Calculated properties

magnesium mercury cadmium selenide MgHg₂CdSe₄ (space group I4̄2m), (001) surface plane | r²SCAN+rVV10 | ΔE_ads(H₂O) with the XC functional of this run -0.51 eV
Rb2Pb2Te3 (space group I213), (100) surface | r²SCAN+rVV10 | ΔE_ads(H₂O) with the XC functional of this run -0.73 eV
barium terbium silver telluride BaTbAgTe₃ (space group Cmcm), (130) surface plane, slab: large | DFT (r2SCAN) | ΔE_ads(H₂O) with the XC functional of this run -0.91 eV
In4Sb3As (space group I-42m) | r²SCAN+rVV10 | ΔE_ads(H₂O) with the XC functional of this run -0.79 eV
Zr3GeO8 (space group I-42m), (001) surface | DFT (r2SCAN) | ΔE_ads(H₂O) with the XC functional of this run -1.18 eV